When Zr2CrAg (P4/mmm, No. 123) (keeping the Zr2MoAg lattice) is calculated with LAK, the electronic density of states near the Fermi level (within about 0.2 eV) is 0.957 states/eV per atom and the average band velocity magnitude at E_F is 3.144 10⁵ m/s.
We ran DFT (LDA) on Ge3TeSSe4 (P3m1) and found that its cell volume per atom is 22 Å3/atom.